* amorphous In-Ga-Zn-O (In:Ga:Zn = 2:1:2), O atom (bonded to 2 In and 1 Ga at 1.81 to 2.13 Å), defect-free, melt-quenched sample 4: r²SCAN (remark: such values missed their lab check; a learned potential made the glass) ¹⁷O quadrupole coupling C_Q (eQV_zz/h) 5.33 MHz, asymmetry η_Q of the quadrupole coupling tensor 0.78
* Cl-loss channel forming SnCl(NH₂)₂⁻ in DEA to gaseous SnCl₂(NH₂)₂: PBE0-D3(BJ)//ωB97X-D3(BJ) (remark: not checked against measurements) 0 K thermochemical threshold energy 1.07 eV
* amorphous Si₃N₄ with 4.3×10¹⁴ cm⁻² NH₂ and 4.3×10¹⁴ cm⁻² NH, reaction [C2H3O2]* + HfCp(OMe)3 → OMe* + [C2H3O2]Hf(C5H5)(OMe)2 (HfCp(OMe)3 = (cyclopentadienyl)trimethoxohafnium) at a full inhibitor layer of acetic acid (bound by AcOH + NH2* → C2H3O2* + NH3; 4.3 per nm²), less one molecule per cell,, lateral cell area 1.16 nm², under 10 Pa of gas: transition-state theory on HSE06-D3(BJ)//r2SCAN+rVV10 (remark: not checked against measurements; its edge-sharing tetrahedra may be unusually reactive; one patch of a glass that a learned potential made; the slab has a lower form; with estimated vibrations) log10(k/s⁻¹) from the adsorbed state at 250 °C -9.3
* elementary step *H₂ + *F → *HF + *H on the Si-terminated (011) surface of PtSi (lattice parameters b < a < c): harmonic transition-state theory on rev-vdW-DF2 (remark: this method missed its lab check on barriers) log10 of the forward rate constant in s⁻¹ at 200 °C, per site at unit coverages -7.3, log10 of the forward rate constant in s⁻¹ at 300 °C, per site at unit coverages -4.4, log10 of the forward rate constant in s⁻¹ at 400 °C, per site at unit coverages -2.3, log10 of the reverse rate coefficient in s⁻¹ per surface site at 300 °C, for unit coverages of the reacting species 6.3
* CdTe (space group F-43m), antiphase boundary on (110), after sliding sideways from the ideal structure, under 2% compressive biaxial strain in the plane: r²SCAN normal displacement across the fault (positive for expansion) 0.118 Å
* w-Al₀.₈₃Sc₀.₁₇N:La with La at 2.08% of cation sites, stress-free, Al₃₉Sc₈LaN₄₈ SQS supercell, one configuration: r²SCAN (remark: the same calculation in r2SCAN+rVV10 missed its lab check) ordinary component of the high-frequency dielectric tensor, E ⊥ c 4.72, out-of-plane optical dielectric constant (parallel to c) 4.88
* TiO₂ (anatase, 8 f.u.) with B on 1 of the Ti sites and F on 1 of the O sites, most stable configuration found, fully relaxed cell, P1 symmetry, ideal anatase axes with a ≤ b: PBEsol on r2SCAN+rVV10 geometries (remark: not checked against measurements) average boron Born charge along a 2.88 e, avg. B Born effective charge (BEC, bb component) 2.26 e, ⟨Z*_cc⟩ of B 2.97 e, average titanium Born charge along a 6.01 e, avg. Ti Born effective charge (BEC, bb component) 5.75 e, ⟨Z*_cc⟩ of Ti 5.58 e
* clean Ru(0001) surface, C atom (in C10H24N3W; bonded to N and 3 C; one of 2 alike) of reacted W(NtBu)2(NMe2)2 (split into C10H24N3W (on Ru) and C2H6N (on Ru)), coverage 0.63 × 10¹⁴ cm⁻²: r2SCAN+rVV10 (remark: other products may be lower) C–N bond length 1.47 Å, smallest bonded C–C distance 1.52 Å, largest bond length d(C–C) 1.53 Å, height z (z = 0 at the top heavy atom of the adsorbate-free surface) 3.2 Å
* F on O's site in amorphous InGaZnO4, at an O site originally bonded to Ga at 2.02 Å, In at 2.11 Å, In at 2.16 Å, In at 2.29 Å, Fermi level at the conduction band minimum, against ½F2 and ½O2: HSE (remark: a learned potential made the glass; not checked against measurements; one site in one model) formation energy at charge +1 -1.01 eV, formation energy at charge -1 1.87 eV
* vacant O site near the interface of SiO₂ on the (001) surface of Si₀.₅Ge₀.₅ strained to Si, molecular O₂ reference state, Fermi level at E_v of Si₀.₅Ge₀.₅, site bonded to 2 Si lying 0.7 Å into amorphous SiO₂ from interface 2: r²SCAN (remark: one site in one model; includes a wider rearrangement of the stack; the carrier is trapped on other atoms nearby; not checked against measurements) formation energy of the defect with charge q = -1 7.56 eV
* Au (space group Fm-3m): HSE (remark: not checked against measurements) total Fermi surface area, summed over both spins 35.7 Å⁻², v_F (Fermi-surface average) 16.6 ×10⁵ m/s, N(E_F) 0.234 states/(eV atom)
* hexagonal pentatitanium trisilicide (space group #193), random distribution of Si on the Ti sublattice, defect-to-lattice-site ratio 6.2:100, corresponding to 10% of the titanium positions: GGA-PBEsol N(E_F) 0.69 states/(eV atom)
* amorphous In-Ga-Zn-O (In:Ga:Zn = 2:3:1), O atom (bonded to 1 In and 2 Ga; 2.86 Å from the defect) at an O vacancy holding two H (charge +2; as one H on metal and a hydroxyl; the missing O was bonded to 2 In, 1 Ga and 1 Zn; nearest metals Ga at 1.8 Å, In at 2.2 Å, Zn at 2.5 Å, In at 2.5 Å and In at 3.6 Å): HSE06 on r2SCAN geometries (remark: such values missed their lab check; a learned potential made the glass) ¹⁷O quadrupole coupling C_Q (eQV_zz/h) 4.72 MHz
* HfOF₂ (amorphous), reaction Hf* + 4 F* + 3 HCl(g) → Hf vacancy + HfFCl3(g) + 3 HF(g) at a top Hf atom (originally bonded to 6 F), 1.39 nm² surface cell: HSE06-D3(BJ)//r2SCAN+rVV10 (remark: r2SCAN+rVV10 missed its lab check on which materials etch; one site of one small amorphous model) net reaction energy per atom removed 2.92 eV
* hydrogenated amorphous silicon carbide (SiC:H) with 42% H (modelled as Si40C44H60), reaction Si-H + HCl → Si-Cl + H2 of one molecule with one Si-H bond, at one 1.49 Å bond picked for a low transition state and for a low product, with the attacked Si bonded to 1 H and 3 C, and the leaving H to 1 Si, with the molecule beside it, before it reacts: r2SCAN+rVV10 (remark: the glass is a bond-switching model) Si–H distance for the scissile bond (attacked to departing atom) 1.52 Å, distance from the molecule-derived Cl to the attacked Si site 3.78 Å, Cl(molecule)–H(transferred) distance 1.32 Å, d(H_leaving–H_transferred) 1.38 Å
* interstitial H in amorphous Ga-Zn oxide (Ga:Zn = 1:5): HISS (remark: a learned potential made the glass; not checked against measurements; leaves out levels buried in the valence band; some of its traps are shallow in r2SCAN, and may ionise in a larger cell) standard deviation over sites of the filled Kohn-Sham defect level (charge -1, as a hydroxyl beside two trapped electrons) 0.53 eV
* amorphous Ga-Zn-O with Ga:Zn = 2:1, Ga atom (bonded to 4 O at 1.82 to 1.89 Å), defect-free, melt-quenched sample 1: r²SCAN (remark: such values missed their lab check; a learned potential made the glass; the sign means little, as η is near 1) C_Q(⁷¹Ga) 15.5 MHz, asymmetry η_Q of the quadrupole coupling tensor 0.98
* the reaction CCHCHCHCHC* → CCHCHCCHC* + H* on Si-terminated C54-TiSi2(111): RPBE//rev-vdW-DF2 (remark: not checked against measurements; the surface itself rearranges) Δ_rE for separately adsorbed species 0.29 eV
* thermal ALD of molybdenum films on Mo(110) from Mo(C₆H₆)(CO)₃, with O₃ as the second reactant, doses: 10 Pa for 2 s then 100 Pa for 10 s, with 5 s purges: a mean-field microkinetic model on r2SCAN+rVV10//rev-vdW-DF2 (worse than guessing on published processes) (remark: this model missed its lab check; the model has no sink for the precursor's carbon, so any that stays limits growth; saturation is unsure, as dense layers rebuild the surface; no growth of Mo, with solid MoO2 favoured; that may be false, as this functional puts deposition too far uphill; the precursor alone deposits more if its residues can form a compound; the lack of growth may be false, as a ligand can't leave in the model; a gap in growth may be false, as a full layer can jam in the model) net number of Mo atoms deposited per unit area per cycle at 300 °C 0.00 atoms/nm²
* gas-phase reaction [Sc(NCO)3]2 → 2 Sc(NCO)3: ωB97M(2)//PBE0-D3(BJ) (remark: not checked against measurements) enthalpy of dissociation at 298 K 234.9 kJ mol⁻¹
* Si₄O₅N₂ in the amorphous state, one Xe atom, diffusion bottleneck of a single cell, in an Si6N1O5 ring, centered 1.95 Å from the closest atom of the guest-free glass, closest contact d(Xe–O) = 2.69 Å: r2SCAN+rVV10 (remark: not checked against measurements; a learned potential made the glass) permeation barrier (highest point on the lowest-barrier path through the glass, relative to the free gas) 4.58 eV, E_TS − E_min for diffusion (TS: highest point of the easiest path through the glass, min: lowest-energy site) 4.77 eV, zero-point vibrational energy correction to the permeation barrier height 0.02 eV
* oxygen interstitial (O_i) in a-In-Ga-Zn-O with In:Ga:Zn = 1:3:2, at a site where it rests at charge 0 as a peroxide ion, with O bonded to Zn at 1.98 Å, Zn at 2.07 Å, and O bonded to Ga at 1.85 Å, Ga at 2.13 Å: HSE06 (relaxed in HSE06) (remark: a learned potential made the glass; not checked against measurements, and a related check on crystals missed; one site in one model; includes a lasting rearrangement of the glass) acceptor level (0/−) below E_c 0.98 eV, double acceptor level (−/2−) below E_c 1.38 eV, transition level (0/2−) above E_v 1.82 eV, acceptor level (0/−) above E_v 2.02 eV, double acceptor level (−/2−) above E_v 1.62 eV
* initially bare Si0.5Ge0.5(100), with buckled dimers (p(2×2)), after adsorbing 3.3 HCl per nm², removal of one surface atom as GeCl4(g), 1.23 nm² surface cell: RPBE//r2SCAN+rVV10 (remark: not checked against measurements; an upper bound; one random arrangement of the alloy) removal energy at the easiest site found, with any ligands taken from the surface 6.62 eV
* surface reaction CHC_ads → CH_ads + C_ads at the Al/Ir-terminated (110) surface of IrAl: harmonic transition-state theory on optB88-vdW//rev-vdW-DF2 (remark: the same calculation in rev-vdW-DF2 missed its lab check on barriers) log10 k_fwd (s⁻¹) at 200 °C -8.7, log10 k_fwd (s⁻¹) at 300 °C -4.9, log10 k_fwd (s⁻¹) at 400 °C -2.2, log10 of the reverse rate coefficient in s⁻¹ per surface site at 300 °C, for unit coverages of the reacting species 3.4
* tetragonal titanium trialuminide (space group #139), Ta at the Ti position (Ta_Ti): r²SCAN Ta Bader charge -0.96 e, Ta magnetic moment 0.0 μB, Ω_rel -0.1 Å3, minimum Ta-Al distance 2.72 Å
* MgAl2O4 spinel (space group Fd-3m), interstitial As: DD-RSH-CAM nearest-neighbour As–O distance, charge state +5 1.80 Å, nearest-neighbour As–O distance, charge state +3 1.77 Å, nearest-neighbour As–O distance, charge state +1 1.79 Å, nearest-neighbour As–O distance, charge state 0 1.74 Å, nearest-neighbour As–O distance, charge state -1 1.82 Å
* Ni monomer at an A step, the kind with square microfacets, on Ni(111): transition-state theory on RPBE (remark: the same calculation in r2SCAN+rVV10 missed its lab check on barriers) hop frequency per pathway along the bottom of the step at 25 °C 490000 s⁻¹, hop frequency per pathway along the bottom of the step at 100 °C 1.2e+07 s⁻¹, hop frequency per pathway along the bottom of the step at 250 °C 4.8e+08 s⁻¹, hop frequency per pathway along the bottom of the step at 400 °C 3.7e+09 s⁻¹
* Nb-doped 2H-MoSe₂ (P63/mmc, 12.5% of Mo sites substituted, 2.0×10²¹ cm⁻³), layered bulk, periodic dopants (q = 0), undoped r2SCAN+rVV10 cell, w/o SOC: TASK on r2SCAN+rVV10 geometries (remark: the same calculation in HSE06 missed its lab check; the sampled k-points may miss some valleys) hole optical mass in the jellium-doped pure host at equal carrier density 1.03 m₀, unscreened ħω_p (undoped host, same hole concentration in jellium) 1.64 eV
* orthorhombic TaPd₂ (space group #71): PBEsol + Boltzmann transport (remark: the same calculation in r2SCAN missed its lab check) phonon-limited electrical resistivity along a at 373 K 14.0 μΩ·cm, electron-phonon resistivity at 373 K along [010] 13.5 μΩ·cm, electrical resistivity due to phonon scattering at 373 K, current along c 34.3 μΩ·cm, directionally averaged electron-phonon resistivity at 373 K 17.2 μΩ·cm
* amorphous In-Ga-Zn-O (In:Ga:Zn = 2:1:1), O atom (bonded to 1 Ga and 2 Zn at 1.82 to 1.89 Å), defect-free, melt-quenched sample 2: r2SCAN with semicore states (remark: such values missed their lab check; a learned potential made the glass) ¹⁷O quadrupole coupling C_Q (eQV_zz/h) 5.33 MHz
* first intermediate in the aqueous cleavage of the Si-N bond of Si(OPO(OH)2)(OH)2-NHSiH3 (a cluster model of nitride in phosphoric acid) by water (helped by H3PO4), 3 further explicit waters, etchant at 1 mol/L, associative path; at this point: adduct: ωB97M-V/SMD//B3LYP-D4 WBI of the Si–N bond to the leaving group 0.45, IAO atomic charge at the Si centre 1.87 e, IAO charge on the leaving N -0.93 e
* Fd-3m Si_(1−x)Te_x with x = 1.56% (7.7×10²⁰ substitutional Te atoms per cm³), periodic charge-neutral doping, pristine r2SCAN lattice constants: r²SCAN (remark: not checked against measurements) calculated band gap change due to dopant-induced lattice strain alone 0.013 eV